| compound | space group | functional | result |
|---|---|---|---|
| Ce3PuO8 | R-3m | r²SCAN | distance to the next valence band of its spin 0.14 eV |
| Na<sub>6</sub>Mn<sub>2</sub>V<sub>4</sub>O<sub>15</sub> | P2/c, #13 | r2SCAN+U | mean Bader basin volume (Na) 8.6 Å³; mean Bader basin volume (Mn) 9.9 Å³; mean Bader basin volume (V) 7.5 Å³; mean Bader basin volume (O) 16.4 Å³ |
| Y<sub>5</sub>In | Cmmm, #65 | r²SCAN | largest spin moment within a sphere 0.31 μB |
| SrPt<sub>3</sub>As | I4mm, #107 | r²SCAN | interband ε2 (0.5 eV) 65; interband ε2 (0.75 eV) 31; interband ε2 (1 eV) 28; interband ε2 (1.25 eV) 30; interband ε2 (1.5 eV) 27; interband ε2 (2 eV) 17 |
| Ca3Fe2N4 | Imm2 | HSE06 | computed band gap 2.10 eV |
| ScAg<sub>2</sub>In<sub>4</sub> | P4/mmm, #123 | r²SCAN | volume 22.1 Å³ per atom |
| TlCr<sub>2</sub>Se<sub>4</sub> | P2/m, #10 | r2SCAN+rVV10 | volume 24.8 Å³ per atom |
| Y<sub>4</sub>IrIn<sub>3</sub> | P4/mmm, #123 | r²SCAN | wavelength (dip in reflectance) 590 nm; reflectance (dip in reflectance) 49 % |